{"compound": "Pb3CdS4", "space_group": "R-3m", "system": "(11-20) surface, 6.1 Å film", "method": "GGA-PBEsol", "average nearest-neighbour interatomic distance [Å]": 2.617, "distance between the top and bottom atomic planes of the slab [Å]": 4.125, "minimum interatomic distance [Å]": 2.380}
{"compound": "In3Al2P4As", "space_group": "R3m", "system": "(11-20) surface, 8.1 Å film", "method": "PET-OMat-S (machine-learned potential)", "specific surface energy [J/m²]": 0.6}
{"compound": "2H-SnS2", "space_group": "P-3m1", "system": "sheet, 2 layers", "method": "r²SCAN", "conduction band minimum below the vacuum level [eV]": 5.4, "experimental value": "SnS2 (P-3m1): electron affinity 4.16 eV (single crystal, 300 K, slight surface contamination, possible band bending, XPS and IPES)"}
{"compound": "monoclinic W₂Ti (110) surface", "space_group": "C2/m", "system": "7.8 Å film", "method": "DFT-LDA", "DOS near E_F (about ±0.2 eV) [states/eV per atom]": 1.125}
{"compound": "HfO₂", "system": "thin film exposing the (010) face, about 8 Å thick, with W for the outermost Hf", "method": "HSE06@PBE", "calculated minimum direct energy gap [eV]": 2.852}
{"compound": "alpha-Zr (101̄0) surface", "space_group": "P6₃/mmc", "system": "5.5 Å film", "method": "r²SCAN", "remark": "doubtful: it includes the strain energy of another functional's geometry", "specific surface energy [J/m²]": 1.9, "experimental value": "Zr (α (hcp), P63/mmc): mean surface energy 1.9 J/m²"}
{"compound": "monoclinic NbHfS₄", "space_group": "P2/m", "system": "two-dimensional crystal, 1 layer", "method": "rev-vdW-DF2", "work function [eV]": 5.7}
{"compound": "tetragonal YSi₂TaO₈", "space_group": "I4̄m2", "system": "neutral Si vacancy (V_Si) (site 2 of 2), 36-atom cell", "method": "HSE06@PBE", "calculated largest E_g near the Fermi energy [eV]": 4.103, "calculated ε(lowest unoccupied) − ε(highest occupied) [eV]": 4.103}
{"compound": "trigonal MoWSTe₃", "space_group": "P3m1", "system": "neutral Te vacancy (V_Te) (site 3 of 3), 24-atom cell", "method": "PBE0", "remark": "doubtful: the moment doesn't fit the electron count, so bands are partly filled on this k-mesh", "calculated ε(lowest unoccupied) − ε(highest occupied) [eV]": 0.000, "total magnetization of the cell [μ_B]": 0.500, "maximum atom-resolved spin moment [μ_B]": 0.288}
{"compound": "C", "space_group": "Fd-3m", "system": "(110) surface, 7.5 Å film, hydrogen-capped", "method": "HSE06@PBE", "conduction band minimum below the vacuum level [eV]": 0.8}
{"compound": "orthorhombic InAlScYN₄", "space_group": "Pmm2", "method": "DFT-LDA", "remark": "doubtful: the cell and its end members may not have kept one structure", "excess enthalpy over a mechanical mixture of Pmm2 YScIn₂N₄ and Pmm2 YScAl₂N₄ [meV/atom]": 93.47}
{"compound": "Ga2Al3Sb5", "space_group": "Imm2", "system": "neutral Al-on-Ga antisite, 30-atom cell, from the pure elements", "method": "r²SCAN", "ΔE_f [eV]": -0.1}